* SnB₁₂Cl₁₂ (space group R3): r2SCAN magnetization M 0.00 μB/atom
* AgZnPSe₄ (space group I-4): r2SCAN+rVV10 E_form -0.33 eV per atom
* (13-1) YTiTaO₆ surface (space group P2₁/c): r2SCAN specific surface energy 1.30 J/m^2
* Zr₂Nb₂Zn (space group I4/mmm), spin-orbit: if heavy: r2SCAN logarithmic average phonon frequency ω_log in r2SCAN, including any spin-orbit correction 14.8 meV, r2SCAN London penetration depth λ_L in the clean limit, including any SOC correction 58 nm, clean-limit coherence length (r2SCAN, with any SOC correction) 25 nm, superconducting gap variation across the Fermi surface (r2SCAN, SOC-corrected where applicable) 38 %, λ × mean-squared phonon energy from r2SCAN (SOC correction included, if any) 282 meV², depairing current density J_d of the defect-free crystal 120 MA/cm²